Computed values

[DFT-PBEsol] In2O3 (P63/mmc), at 2 GPa: calculated band gap = 0.70 eV; vs measured: In2O3 (Ia-3) at ambient pressure: band gap = 2.8 eV (indirect)
[hybrid DFT (HSE06)] Cs2CdSnCl6 (Fm-3m): lattice constant a = 10.89 Å, density = 3.654 g/cm³, mean distance to the nearest neighbour = 2.900 Å
[DFT (r2SCAN)] Sr2PbO4-type Cd2SnO4, -2.4% biaxial strain in the (100) plane: calculated smallest direct gap = 1.212 eV
[PET-OMAD-S (machine-learned potential)] Ca2Zn2SiGe (P-6m2): elastic constant C44 = 38.83 GPa, Poisson's ratio (Hill average) = 0.187, longitudinal speed of sound in a polycrystal = 5.161 km/s, transverse speed of sound in a polycrystal = 3.203 km/s, elastic Debye temperature = 383.2 K